Computed values

[PBEsol on r2SCAN geometries] ZrSi2 (space group Cmcm, orthorhombic), Pt_Si, lowest-energy inequivalent site, rich limits bounded by the elemental phases or spontaneous vacancy formation, competing compounds not considered (remark: not checked against measurements): heat of solution of bulk platinum at the Zr-rich limit = -1.96 eV, heat of solution of bulk platinum at the Si-rich limit = -0.82 eV
[r²SCAN] Pd2Si (space group P-62m, hexagonal), Ag_Pd, lowest-energy inequivalent site, rich limits bounded by the elemental phases or spontaneous vacancy formation, competing compounds not considered (remark: not checked against measurements): heat of solution of bulk silver at the Pd-rich limit = 1.03 eV, heat of solution of bulk silver at the Si-rich limit = -0.01 eV
[PBEsol on r2SCAN geometries] RuSi (space group Pm-3m), interstitial Pt (remark: not checked against measurements; it pushes an atom of Si off its site): solution energy of Pt relative to bulk Pt = 7.75 eV
[RPBE on r2SCAN geometries] TaSi2 (space group P6_222, hexagonal), La_Si (remark: not checked against measurements): heat of solution of lanthanum (references: bulk La and bulk Si) = 4.87 eV
[RPBE on r2SCAN geometries] TiSi (space group Pnma), La on Si's site (remark: not checked against measurements): heat of solution of lanthanum (references: bulk La and bulk Si) = 4.94 eV
[RPBE on r2SCAN geometries] Nb4N3 (space group I4/mmm, tetragonal), Cd_N, lowest-energy inequivalent site, rich limits bounded by the elemental phases or spontaneous vacancy formation, competing compounds not considered (remark: not checked against measurements): heat of solution of bulk cadmium at the Nb-rich limit = 7.01 eV, heat of solution of bulk cadmium at the N-rich limit = 8.84 eV
[rev-vdW-DF2 on r2SCAN+rVV10 geometries] GeS2 with an amorphous structure, one HCl molecule, lowest-energy solute site in one amorphous cell, centred 3.56 Å from the nearest atom of the solute-free host, minimum solute–host separation r(H–S) = 2.33 Å (remark: not checked against measurements; a learned potential made the glass; for the intact gas, which may also react with the glass): solution energy E_sol (gas-phase reference, negative = bound) = -0.45 eV
[r2SCAN+rVV10 on rescaled r2SCAN geometries] Mo3Al (space group Pm-3n, cubic), P bound to the Mo vacancy, P coordination: 11 Mo + 1 Al, one Al shifted from Al site to Mo site, includes vacancy creation, reference states: gaseous P2 for P, pure element for removed Mo (remark: not checked against measurements): solution energy without ZPE correction = -0.31 eV, solution energy including r2SCAN zero-point energy = -0.29 eV
[DD-PBE0 on r2SCAN geometries] an extra Ta atom in amorphous Al2O3, charge 0, mean over cells' lowest sites (remark: not checked against measurements; a learned potential made the glass): solution energy with a gas-phase Ta atom as reference = -3.07 eV
[r²SCAN] V2AlC (space group P6_3/mmc, hexagonal), Ni_C (remark: not checked against measurements): solution energy of Ni relative to bulk Ni and diamond = 4.86 eV
[PBEsol on r2SCAN geometries] Ta2AlC (space group P63/mmc), interstitial Ti (remark: not checked against measurements; a lower, disordered structure isn't counted; a lower resting form isn't counted; it pushes an atom of Al off its site): solution energy of Ti relative to bulk Ti = 2.46 eV
[optB86b-vdW on r2SCAN geometries] Ni2Si (space group Pnma, orthorhombic), Cu_i (remark: not checked against measurements): solution energy of Cu relative to bulk Cu = 3.53 eV